Computed values

amorphous InGaZnO4 of low density (5.24 g/cm³), Zn atom (bonded to 3 O at 1.86 to 2.01 Å), defect-free, quenched sample 1 by r²SCAN with semicore states (remark: such values missed their lab check; a learned potential made the glass) -> zinc-67 quadrupolar coupling C_Q 48.1 MHz